| formula | space group | functional | bulk modulus B [GPa] |
|---|---|---|---|
| Ca2La4Hf2ON | I4/mmm | PET-OMat-S (machine-learned potential) | 56 |
| NbRuPdCu | Pmmm | PBEsol | 234 |
| AgSn2Te3 | Immm | PBEsol | 56 |
| Ta5Cu | C2/m | PET-OMat-S (machine-learned potential) | 185 |
| Zr4GeC2As | P-6m2 | PBEsol | 162 |
| La4PdPtSi6 | C2 | PBEsol | 103 |
| Er2In2S | R-3m | SevenNet-l3i5 (machine-learned potential) | 63 |
| Sc2CAs | P63/mmc | SevenNet-l3i5 (machine-learned potential) | 116 |